Simulation summary

Mg2Rh in I4/mmm / HSE06 (remark: not checked against measurements) / ρλ along the a axis at constant λ 15.0 ×10⁻¹⁶ Ω m² / product of bulk resistivity and electron mean free path for current along c, with constant mean free path 10.5 ×10⁻¹⁶ Ω m² / product of bulk resistivity and electron mean free path, averaged over current directions, with constant mean free path 13.1 ×10⁻¹⁶ Ω m²
vacancy-compensated Gd-doped Pca2₁ ZrO2, Gd on 6.25% of cation sites and vacancies on 1.56% of O sites, (001) film at -1% biaxial strain, one quasi-random Zr30Gd2O63 cell / PBEsol (remark: not checked against measurements) / ε_r^S (static, mean) 27.7 / static dielectric constant normal to the film at fixed strain 33.4 / mean optical dielectric constant 5.43 / static relative permittivity ε_r along the long axis a at constant strain 21.8 / ε_22(0), electronic plus ionic, at fixed strain 27.8 / static dielectric tensor component ε_33 at fixed strain, with 3 along the polar axis c 33.4
H3O⁺-assisted Si–O bond cleavage by HF in the low-k organosilicate cluster model Si(CH3)(OH)2-OSi(OH)3 in aqueous solution, 3 further explicit waters, etchant at 1 mol/L, its parts already together, associative path / r2SCAN-D4/SMD//B3LYP-D4 (remark: this method missed its lab check; in ωB97M-V/SMD it lies below a neighboring minimum, so is no barrier from that side) / free energy of the H-transfer transition state TS3 relative to the isolated reactants at 25 °C 38.5 kJ/mol
fluorinated (-111) surface of monoclinic ZrO2 with 18.0 F atoms per nm², reaction ZrCl2* + F* + SiCl4(g) → ZrCl3* + SiFCl3(g) at a top Zr atom (originally bonded to already come out onto the surface, 6.4 Å from its site, and has 6 F), in a rebuilt form of the surface, 1.33 nm² cell / HSE06-D3(BJ)//r2SCAN+rVV10 (remark: not checked against measurements; the surface has many rebuilt forms, and lower ones may exist; the surface is metastable, as it has a lower form) / reaction energy of the ligand's uptake -0.29 eV